Computed values

| Compound | Symmetry | Method | Energy separation between the two highest valence bands [eV] |
|---|---|---|---|
| monoclinic LiNb13O33 (lithium niobium oxide) | C2/m | r²SCAN | 0.32 |
| orthorhombic CsPO2F2 | Pnma | r²SCAN | 0.00 |
| rhombohedral NaSr3SbO6 | R-3c | r²SCAN | 0.00 |
| monoclinic Ba6Rh2AsBr3 | C2/m | r²SCAN+rVV10 | 0.26 |
| Zn2ScAsO6 | C2/c | r²SCAN | 0.00 |
| orthorhombic Ba3Sb4 (barium antimonide) | Fdd2 | r²SCAN+rVV10 | 0.00 |
| Cs2UO2(P2O7) | Pmmn | r²SCAN | 0.00 |
| LiCuF4 | P21/c | r²SCAN | 0.35 |
| tetragonal CaSO4 | I4_1/amd | r²SCAN | 0.03 |
| orthorhombic SrCa2S3 (strontium calcium sulfide) | Immm | r²SCAN | 0.00 |
| CeZr2N4 | R-3m | r²SCAN | 1.02 |
| Rb2SnCl2F2 | I4/mmm | r²SCAN+rVV10 | 2.85 |
| orthorhombic Cs2LiInSb2 (cesium lithium indium antimonide) | Ibam | r²SCAN+rVV10 | 0.10 |
| orthorhombic LiSrBi intermetallic | Pnma | r²SCAN+rVV10 | 0.06 |
| orthorhombic CaAgScS3 (calcium silver scandium sulfide) | Cmcm | r²SCAN | 0.00 |
| orthorhombic CsBa2(N3)5 | Pnma | r²SCAN | 0.00 |